Within optB88-vdW//rev-vdW-DF2, the reaction Ru(CH3CH(CH2)CH3)Cl3* + H* → RuCl3* + CH3CH(CH3)CH3* on Al/Ru-terminated RuAl(110) (remark: this method puts whole depositions too far uphill) is found to have a reaction energy with each species adsorbed separately of 0.46 eV.
gaseous VO2Cl (name: chlorodioxovanadium) was studied in binary-encounter-Bethe (BEB) theory on G0W0 levels//ωB97X-D3(BJ) (remark: not checked against measurements), where its total EI cross section (12 eV) equals 0.0104 Å², its total EI cross section (15 eV) equals 0.861 Å², its total EI cross section (20 eV) equals 2.98 Å², its total EI cross section (30 eV) equals 5.88 Å², its total EI cross section (50 eV) equals 8.54 Å² and its total EI cross section (70 eV) equals 9.37 Å².
Within PBEsol ΔSCF on r²SCAN+rVV10 geometries, a surface Hf atom (bonded to 6 O, and to Cl of the adsorbate; 1.6 Å below the adsorbate-free surface's top heavy atom; one of 2 alike) beside intact adsorbed SOCl2 on monoclinic HfO2(-111) hydroxylated to 2.3 bridged and 2.3 terminal OH groups/nm² (0.76 nm⁻² coverage) (remark: its lab check passed, but had no case like this; partly dissociated, with a bond stretched by over 18%; at best metastable, as a reacted form is lower; less sure for a transition metal in a compound) is found to have a XPS chemical shift of Hf 4f7/2 from the substrate component of 0.18 eV.
the gas-phase protolysis HfF4 + HN(CH3)2 → Hf(N(CH3)2)F3 + HF was studied in ωB97X-D3(BJ), where its bond length r(Hf–F) (reactant 1, reacting bond) equals 1.90 Å, its MBO of the reacting Hf–F bond in reactant 1 equals 0.98, its q_Hirshfeld(Hf) in the first reactant equals 1.07 e, its internuclear distance of the reacting H–N bond in the second reactant equals 1.01 Å and its MBO(H–N) for the reacting bond in the second reactant equals 0.98.
Within ωB97M-V/SMD//B3LYP-D4, the second intermediate in the aqueous cleavage of the Si-O bond of SiF3-OSn(OH)3 (a cluster model of a silicate of Sn) by water (helped by H3PO4) (3 further explicit waters, etchant at 1 mol/L, associative path; at this point: adduct) is found to have a Wiberg bond order between the central Si and the leaving O of 0.76, a charge of the central Si in Knizia's intrinsic atomic orbital scheme of 1.98 e and an IAO charge on the leaving O of -1.03 e.
Within HSE06 on r²SCAN geometries, an O atom (bonded to 3 Ga; 2.63 Å from the defect) at an O vacancy holding one H (charge +1; as H on metal; the missing O was bonded to 3 Ga; nearest metals Ga at 1.7 Å, Ga at 1.9 Å, Ga at 2.3 Å, Ga at 3.0 Å and Ga at 3.7 Å) in amorphous Ga2O3 (remark: such values missed their lab check; a learned potential made the glass) is found to have a C_Q (e²qQ/h) of ¹⁷O of 6.05 MHz.
Within binary-encounter-Bethe (BEB) theory on Hartree-Fock orbitals with an ωB97M-V threshold, gaseous CoCp(CO)(py) (name: carbonyl(cyclopentadienyl)(pyridine)cobalt) (remark: not checked against measurements; a ground state's spin is unsure) is found to have a total EI cross section (8 eV) of 0.587 Å², a total EI cross section (10 eV) of 1.59 Å², a total EI cross section (12 eV) of 2.79 Å², a total EI cross section (15 eV) of 4.99 Å², a total EI cross section (20 eV) of 9.90 Å² and a total EI cross section (30 eV) of 18.1 Å².
Within r²SCAN ΔSCF on r²SCAN+rVV10 geometries, a C atom (bonded to 3 H and N; C-N 1.45 Å; one of 7 alike) of intact adsorbed Zr(NMe2)4 on bare, unpassivated (-111) surface of the monoclinic polymorph of ZrO2 (0.75 nm⁻² coverage) (remark: its lab check passed, but had no case like this; at best metastable, as a reacted form is lower) is found to have a C 1s BE (vs. E_vac of the adsorbate-free surface, one-point calibration to experiment) of 290.47 eV.
interstitial H near the interface of HfO2 on GaN(0001) (0.1 Å into the GaN from interface 2, the N face, (000-1), of GaN against HfO2, bonded to 1 N at charge +1, bonded to 2 Hf at charge -1) was studied in r2SCAN (remark: one site in one model; the H stays a proton, with its electrons on the stack's own atoms; the same calculation in HSE06 missed its lab check), where its effective correlation energy U (negative for negative-U behavior), charge state 0 equals -1.79 eV.
the short-circuited TiN(111)/Pca2_1-HfO2(001)/TiN(111) heterostructure with each electrode terminated by its Ti plane (8 cation planes thick, rock-salt TiN strained to fit the film, abrupt single-domain model, polarization counted from cubic fluorite, with 1/2 O removed for each outermost cation at its top interface, polarized toward the top interface, at the interface that the polarization points toward) was studied in r²SCAN+rVV10 (remark: not checked against measurements; the film reconstructed here), where its interfacial separation (outermost film cations to first electrode plane) equals 2.48 Å, its out-of-plane buckling of the electrode's atomic layer adjacent to the film equals 0.13 Å, its QTAIM charge per unit area on the closer half of the electrode equals 3.43 e/nm², its average Bader charge of the film's outermost O atoms equals -1.44 e and its maximum height of the film's O atoms above its outermost cation plane equals 1.12 Å.
The reaction Ga(CH3)2* → GaCH3* + CH3* (decomposition of an adsorbed fragment; the group's CH3 moves to a surface Al atom that is three or more bonds from its site, and its Ga atom bonds to a surface As atom that is two bonds from its site) at two bonded surface atoms (Al-CH3 and As-Ga(CH3)2) on otherwise adsorbate-free AlAs(110) surface (in-plane supercell area 1.36 nm²) was studied in r²SCAN+rVV10, where its zero-point energy correction to the activation energy equals -0.02 eV and its zero-point correction to ΔE_rxn equals -0.01 eV.
Within r2SCAN, P on Si's site with added H near the interface of HfO2/SiO2 on Si0.75Ge0.25(001) strained to Si (3.1 Å into the Si0.75Ge0.25 from interface 1, the upper (001) face of Si0.75Ge0.25 against SiO2) (remark: one site in one model; one charge is only metastable; the passivant doesn't stay bonded at the defect; the same calculation in HSE06 missed its lab check) is found to have a trap energy E_T − E_V for the +2/+1 transition, with respect to the Si0.75Ge0.25 valence band of -0.09 eV.